{"formula": "HfSiO4", "sg": "I4_1/amd, #141", "case": "antimony replacing hafnium (SbHf), total spin moment of 0 μB in the -3 charge state and 1 μB in the -4 charge state", "xc": "HSE06", "remark": "one charge is never the lowest (negative U); such values missed their lab check", "energy released on relaxing charge state -3 from the equilibrium geometry of charge state -4 to its own [eV]": 1.47, "dimensionless Huang–Rhys coupling constant S for the defect relaxing in charge state -3 from its charge -4 geometry": 47, "1D effective phonon energy ħΩ, charge -3, -3/-4 CCD [meV]": 27, "energy released on relaxing charge state -4 from the equilibrium geometry of charge state -3 to its own [eV]": 1.23, "dimensionless Huang–Rhys coupling constant S for the defect relaxing in charge state -4 from its charge -3 geometry": 40, "1D effective phonon energy ħΩ, charge -4, -3/-4 CCD [meV]": 25}
{"formula": "monoclinic HfO2", "sg": "P2_1/c, #14", "case": "fluorine-zirconium pair (FO–ZrHf), charge 0, spin 1/2, on the O site with 3 Hf at a mean 2.08 Å, about C1 symmetry, nucleus: Hf with 7 O at 2.05 to 2.25 Å, 3.36 Å from the atom with the most spin", "xc": "PBEsol on HSE06 geometries", "site spin magnetisation (Voronoi-cell integration) [electrons]": 0.033}
{"formula": "the gas-phase dissociative ionization e⁻ + MgCp(NHtBu) → MgCp⁺ + NHtBu + 2 e⁻", "xc": "r2SCAN-D4//ωB97X-D3(BJ)", "remark": "not checked against measurements", "thermodynamic energy threshold E_thr at 0 K [eV]": 9.68}
{"formula": "Si(100)-(2×1) with 0.5 ML NH2 and 0.5 ML H, one of each on every dimer, NH2 on the same side of every dimer in the row", "case": "recoil ejection of H from the surface, T = 0 K, cell area A = 1.18 nm², outward recoil ⊥ surface, H bound to 1 surface Si, height −0.89 Å relative to the topmost atom", "xc": "r²SCAN", "remark": "this method missed its lab check on differences between elements' cohesive energies", "unrelaxed binding energy of H (cost of removal as a neutral atom, all atoms fixed) [eV]": 3.49}